First-principles data

bare β-Si3N4(10-10), surface N atom (bonded to 3 Si; 0.4 Å below the surface's top heavy atom; one of 12 alike)
functional: r2SCAN ΔSCF on r2SCAN+rVV10 geometries
remark: its lab check passed, but had no case like this
vacuum-referenced N 1s core-level binding energy calibrated against one experimental peak: 403.96 eV
N 1s CLS relative to the substrate component: 0.44 eV
initial-state contribution to the N 1s core-level shift relative to the substrate peak: 0.35 eV
final-state component of the N 1s CLS (referenced to the substrate line): 0.09 eV

α-cristobalite SiO<sub>2</sub>(101) surface with 4.9 single silanol groups per nm², N atom (in C8H19MoN2O; bonded to C and Mo; accepting an H bond from O) of the adsorbed product of the step O-Mo(NtBu)2(NMe2)* + H2O → O-Mo(NtBu)2(OH)* + HNMe2 (earlier: Mo(NtBu)2(NMe2)2 binds at O-H and loses NMe2 as HNMe2), surface coverage 0.61 nm⁻²
functional: HSE06 ΔSCF on r2SCAN+rVV10 geometries
remark: its lab check passed, but had no case like this; the product may have lower forms
N 1s core-level binding energy (CLBE, from the surface's pre-adsorption vacuum level, aligned to one measured peak): 403.07 eV